First-principles data

* tetragonal BaCaZn (No. 129): DFT (r2SCAN) lattice parameter a 3.917 Å, cell length c 14.19 Å, ρ 3.703 g/cm³, average distance from each atom to its closest neighbor 3.285 Å
* MgCd3S3Se (P3m1), at 3 GPa: hybrid DFT (HSE06) lattice parameter a 4.110 Å, cell length c 13.37 Å, ρ 4.556 g/cm³, average distance from each atom to its closest neighbor 2.500 Å, shortest center-to-vertex distance in the Mg coordination polyhedron 2.458 Å, longest Mg bond length in the first coordination shell 2.540 Å
* TaIr (P4/mmm): DFT (r2SCAN) lattice parameter a 2.866 Å, cell length c 3.854 Å, ρ 19.57 g/cm³, average distance from each atom to its closest neighbor 2.797 Å, shortest interatomic distance involving Ir 2.797 Å
* orthorhombic ordered Mg0.2Hg0.8Se0.2Te0.8 (No. 44), at a pressure of 1 GPa: DFT (r2SCAN) lattice parameter a 4.557 Å, lattice parameter b 4.561 Å, cell length c 31.67 Å, ρ 7.143 g/cm³, average distance from each atom to its closest neighbor 2.753 Å, shortest center-to-vertex distance in the Hg coordination polyhedron 2.713 Å
* trigonal BaInGe (No. 156): DFT (r2SCAN) lattice parameter a 4.587 Å, cell length c 5.232 Å, ρ 5.657 g/cm³, average distance from each atom to its closest neighbor 2.963 Å
* tetragonal Ag2Au (No. 139), biaxial ε∥ = +2%, (001) plane: DFT (r2SCAN) lattice parameter a 2.958 Å, cell length c 11.96 Å, ρ 13.09 g/cm³, average distance from each atom to its closest neighbor 2.888 Å, shortest center-to-vertex distance in the Au coordination polyhedron 2.892 Å, longest Au bond length in the first coordination shell 2.958 Å
* WN2 (Fd-3m): DFT (r2SCAN) lattice parameter a 8.528 Å, ρ 4.538 g/cm³, average distance from each atom to its closest neighbor 1.846 Å, shortest center-to-vertex distance in the W coordination polyhedron 1.846 Å, longest W bond length in the first coordination shell 1.846 Å; vs experimental value: WN2 (phase not stated): density 7.7 g/cm³ (298 K)
* cinnabar-type mercury telluride, biaxial ε∥ = -2%, (11-20) plane: hybrid DFT (HSE06) lattice parameter a 4.649 Å, cell length c 10.12 Å, ρ 8.494 g/cm³, average distance from each atom to its closest neighbor 2.703 Å, shortest center-to-vertex distance in the Hg coordination polyhedron 2.702 Å, longest Hg bond length in the first coordination shell 2.705 Å; vs experimental value: unstrained HgTe (coloradoite, F-43m): density 8.07 g/cm³ (natural mineral, specific gravity)
* 4H-zinc sulphide (No. 186), biaxial ε∥ = +2.4%, (0001) plane: DFT-PBEsol lattice parameter a 3.877 Å, cell length c 12.21 Å, ρ 4.070 g/cm³, average distance from each atom to its closest neighbor 2.330 Å, shortest center-to-vertex distance in the S coordination polyhedron 2.327 Å, longest S bond length in the first coordination shell 2.354 Å; vs experimental value: unstrained ZnS (4H, P63mc): a = 3.82, c = 12.48 Å; unstrained ZnS (wurtzite, P63mc): density 4.09 g/cm³ (natural mineral)
* In3AlAs2Sb2 (P3m1): DFT (r2SCAN) lattice parameter a 4.390 Å, cell length c 14.52 Å, ρ 5.242 g/cm³, average distance from each atom to its closest neighbor 2.648 Å, shortest center-to-vertex distance in the As coordination polyhedron 2.471 Å, longest As bond length in the first coordination shell 2.676 Å
* orthorhombic TaSn (No. 65): DFT (r2SCAN) lattice parameter a 5.770 Å, lattice parameter b 9.987 Å, cell length c 4.797 Å, ρ 10.80 g/cm³, average distance from each atom to its closest neighbor 2.896 Å, avg. distance from Ta to its 10 NNs 2.898 Å
* orthorhombic La3In2 (No. 71): DFT (r2SCAN) lattice parameter a 5.328 Å, lattice parameter b 7.440 Å, cell length c 8.125 Å, ρ 6.665 g/cm³, average distance from each atom to its closest neighbor 3.135 Å
* hcp osmium: DFT (r2SCAN) lattice parameter a 2.740 Å, cell length c 4.319 Å, ρ 22.49 g/cm³, average distance from each atom to its closest neighbor 2.677 Å, avg. distance from Os to its 12 NNs 2.709 Å; vs experimental value: a = 2.72, c = 4.314 Å (hcp (A3)), density 22.59 g/cm³ (hcp, 298 K)
* cubic LiTiRhSi (No. 216): DFT (r2SCAN) lattice parameter a 5.940 Å, ρ 5.887 g/cm³, average distance from each atom to its closest neighbor 2.572 Å
* orthorhombic CdHg2Zn3Se6 (No. 25): DFT (r2SCAN) lattice parameter a 4.155 Å, lattice parameter b 4.158 Å, cell length c 17.95 Å, ρ 6.338 g/cm³, average distance from each atom to its closest neighbor 2.530 Å
* CaTe (P63/mmc), +1.5% uniaxial strain along [1-100]: DFT (r2SCAN) lattice parameter a 4.505 Å, cell length c 7.630 Å, ρ 4.194 g/cm³, average distance from each atom to its closest neighbor 3.210 Å, shortest center-to-vertex distance in the Te coordination polyhedron 3.210 Å, longest Te bond length in the first coordination shell 3.225 Å; vs experimental value: unstrained CaTe (B1, Fm-3m): density 4.33 g/cm³